{"formula": "Ba3Ag2Si2", "sg": "C2/m", "xc": "r²SCAN", "mean Bader charge (Ba) [e]": 1.21, "mean Bader charge (Ag) [e]": -0.68, "mean Bader charge (Si) [e]": -1.13}
{"formula": "Mn2CoSn", "sg": "Imm2", "xc": "r²SCAN", "mean Bader charge (Mn) [e]": 0.33, "mean Bader charge (Co) [e]": -0.30, "mean Bader charge (Sn) [e]": -0.37}
{"formula": "NaLi2CoF6", "sg": "P1", "xc": "r2SCAN+U", "mean Bader charge (Na) [e]": 0.90, "mean Bader charge (Li) [e]": 0.92, "mean Bader charge (Co) [e]": 1.99, "mean Bader charge (F) [e]": -0.79}
{"formula": "C14H12CoN4O5", "sg": "C2/m", "xc": "r2SCAN+rVV10", "mean Bader charge (Co) [e]": 1.44, "mean Bader charge (C) [e]": 0.33, "mean Bader charge (O) [e]": -1.26, "mean Bader charge (N) [e]": -0.51, "mean Bader charge (H) [e]": 0.19}